First-principles data

crystal; theory; remark; n-type Schottky barrier height [eV]; p-type Schottky barrier height [eV]
film of ScB12 on AlN (000-1); r2SCAN with HSE06 band edges; this method failed its lab check; 1.62; 3.99